Computed values

Li6S2Se in I4/mmm, (001) in-plane biaxial strain of -1.5% by PET-OMAD-S+D3(BJ) (machine-learned potential) => energy relative to the unstrained cell 2.054 meV/atom, mean in-plane stress, positive in tension -1.501 GPa
ScSb2Se2S2Br in C2/m, uniaxial [010] strain of +1% by rVV10 => energy relative to the unstrained cell 0.583 meV/atom, uniaxial stress, positive in tension 0.721 GPa
β-SrCN2 in R-3m, +1.8% shear, axes [11-20] and [0001] by PET-MAD-S 1.6 (machine-learned potential) => energy relative to the unstrained cell 0.089 meV/atom, shear stress 0.081 GPa
AlSiP in P3m1, -3% biaxial strain in the (0001) plane by PBEsol+D3(BJ) => energy relative to the unstrained cell 23.47 meV/atom, mean in-plane stress, positive in tension -6.430 GPa
ordered In0.5Al0.5As0.5Sb0.5 in Pmm2, uniaxial [010] strain of -1.2% by BEEF-vdW => energy relative to the unstrained cell 0.970 meV/atom, uniaxial stress, positive in tension -0.844 GPa
hexagonal ZnTe in P63mc, +1.12% shear, axes [0001] and [1-100] by Stillinger-Weber (force field) => energy relative to the unstrained cell 0.205 meV/atom, shear stress 0.208 GPa
rutile GeO2, under biaxial strain of +2% in the (110) plane, other dimensions fixed by rigid-ion Morse (force field) => energy relative to the unstrained cell 15.95 meV/atom, mean in-plane stress, positive in tension 12.94 GPa
BiAgSrBa in F-43m, under biaxial strain of +4.5% in the (111) plane, other dimensions fixed by PET-OMAD-S (machine-learned potential) => energy relative to the unstrained cell 27.52 meV/atom, mean in-plane stress, positive in tension 2.626 GPa
ordered Mg0.5Zn0.5S in I-42d, uniaxial [110] strain of +3% by vdW-DF-cx => energy relative to the unstrained cell 3.504 meV/atom, uniaxial stress, positive in tension 1.642 GPa
ordered Ga0.25Al0.75Sb0.75As0.25 in Pmm2, (100) in-plane biaxial strain of +1.5% by revTPSS => energy relative to the unstrained cell 4.506 meV/atom, mean in-plane stress, positive in tension 1.736 GPa
γ-P3N5 in Imm2, uniaxial [100] strain of -1% by r²SCAN => energy relative to the unstrained cell 2.722 meV/atom, uniaxial stress, positive in tension -9.242 GPa
ordered PbS0.25Te0.75 in C2/m, uniaxial [010] strain of +1.5% by MACE-MPA-0 (machine-learned potential) => energy relative to the unstrained cell 0.993 meV/atom, uniaxial stress, positive in tension 0.642 GPa
Mg2GeO4 in Imma, uniaxial [001] strain of +1% by r²SCAN => energy relative to the unstrained cell 0.607 meV/atom, uniaxial stress, positive in tension 1.887 GPa
InN in F-43m, +2.4% uniaxial strain along [111], other dimensions held by r2SCAN+D4 => energy relative to the unstrained cell 6.795 meV/atom, uniaxial stress, positive in tension 5.946 GPa
rutile SnO2 in P42/mnm, +0.8% uniaxial strain along [110] by BEEF-vdW => energy relative to the unstrained cell 0.639 meV/atom, uniaxial stress, positive in tension 2.339 GPa
wurtzite BP, uniaxial [0001] strain of -1.6% by PET-OMAD-S+D3(BJ) (machine-learned potential) => energy relative to the unstrained cell 3.768 meV/atom, uniaxial stress, positive in tension -6.965 GPa